{"formula": "SrSn4", "sg": "C2/c", "case": "Pb_Sn center (11-fold site), sublattice concentration 1/24", "xc": "mBEEF", "N(E) within ~0.4 eV of EF [states/eV per atom]": 0.464}
{"formula": "Pt7Cu5", "sg": "P4mm", "case": "Ag_Cu center (site 3 of 5), 20% Ag-doped", "xc": "r²SCAN+SOC", "N(E) within ~0.4 eV of EF [states/eV per atom]": 0.882}